DFT results

1. LaInSe$_3$ (lanthanum indium selenide) in No. 11: GGA-PBEsol hole effective mass (harmonic mean over directions) 0.705 m_e, G$_{Hill}$ 11.78 GPa, Hill Young's modulus E$_H$ 32.38 GPa, VRH Poisson's ratio 0.374, polycrystalline longitudinal sound velocity 3.213 km/s
2. Na$_2$VI$_3$F in No. 71: HSE06 net magnetic moment μ 0.43 μ_B/atom
3. GeSi$_3$ in No. 115, +0.75% biaxial strain in the (001) plane: optPBE-vdW average volume per atom 21.5 Å³/atom
4. monoclinic KRbTiF4Cl2 in Cm, No. 8: LDA theoretical band gap 3.27 eV
5. K3H2F in P-3m1: r2SCAN0 theoretical band gap 5.62 eV
6. SrCaMgTeO$_6$ in No. 8: GGA-PBEsol average volume per atom 12.1 Å³/atom
7. Ti2WAl3 in P2/m: r²SCAN unit-cell parameter a 4.038 angstrom, b-axis length 4.186 angstrom, length of lattice vector c 5.902 angstrom, density 6.386 g/cc, avg. NN distance r$_{NN}$ 2.707 angstrom, mean interatomic distance between tungsten and its 12 nearest neighbouring atoms 2.793 angstrom
8. Ta$_2$RuN (tantalum ruthenium nitride) in No. 187: HSE06 (remark: without LO-TO splitting) highest-frequency Γ mode without LO–TO splitting 539 cm⁻¹
9. RbKLiAs (rubidium potassium lithium arsenide) in No. 11: GGA-PBEsol electron band mass 0.15 m_e
10. KTlLi$_3$I$_5$ (potassium thallium lithium iodide) in No. 8: r²SCAN (remark: doubtful) hole effective mass (harmonic mean over directions) 1.491 m_e
11. cooperite (PtS), -1% uniaxial strain along [100]: PBEsol0+SOC lowest optical phonon frequency at Γ (imaginary shown as negative) 115.5 cm⁻¹
12. ScIn3Ga2N6 in P3m1: HSE06 lowest optical phonon frequency at Γ (imaginary shown as negative) 52.48 cm⁻¹